## bare NiSi(010) slab cut from the Pnma cell with b as its shortest edge, HfCl4 adsorbed, in-plane cell area 1.13 nm²
r²SCAN+rVV10 results
remark: includes a rearrangement of the surface; the slab has a lower form
change in the cell's dipole moment on adsorption (positive if its positive end points outward): -0.11 e Å
change in work function on adsorption: 0.19 eV
zero-point correction to the adsorption energy: 0.04 eV
harmonic entropy of adsorption (250 °C, 1 bar): -195 J/(mol K)

## amorphous In-Ga-Zn oxide (In:Ga:Zn = 5:1:6), H atom (neighbours In at 1.87 Å (which has 5 O), In at 2.09 Å (5 O); nearest O at 2.67 and 2.72 Å) at an O vacancy holding two H (charge +2; as one H on metal and a hydroxyl; the missing O was bonded to 3 In; nearest metals In at 2.0 Å, In at 2.3 Å, In at 2.6 Å, In at 2.9 Å and In at 3.3 Å)
HSE06 on r²SCAN geometries results
remark: such values missed their lab check, which had only other elements; a learned potential made the glass
quadrupole coupling C_Q of ²H: 0.054 MHz
field-gradient asymmetry η: 0.15

## amorphous indium gallium zinc oxide with an atomic ratio of In:Ga:Zn = 1:1:4, O atom (of a hydroxyl; neighbours Zn at 2.01 Å (which has 4 O), Zn at 2.09 Å (5 O), In at 2.21 Å (6 O); H at 0.974 Å; 0.97 Å from the defect) at interstitial H (charge +1; as a hydroxyl; nearest metals Zn at 2.3 Å, Zn at 2.5 Å, Zn at 2.5 Å, In at 2.6 Å and Ga at 2.7 Å)
LAK with a full core hole on r²SCAN geometries results
remark: such values missed their lab check; a learned potential made the glass
shift of the onset of the O K-edge absorption (relative to the same atom without the defect): 2.01 eV
shift of the centroid of the O K-edge absorption (relative to the same atom without the defect): 1.15 eV

## OH-terminated amorphous HfO$_{2}$ (6.7 OH nm⁻²), inhibitor layer of pyridine (bound by pyridine → pyridine*), in-plane cell area 1.19 nm²
ωB97M-V//r²SCAN+rVV10 results
remark: r2SCAN+rVV10 missed its lab check on layers' densities and losses; one patch of a glass that a learned potential made; this layer may not form
reaction energy per added molecule (from 0 to 0.8 per nm²): -1.47 eV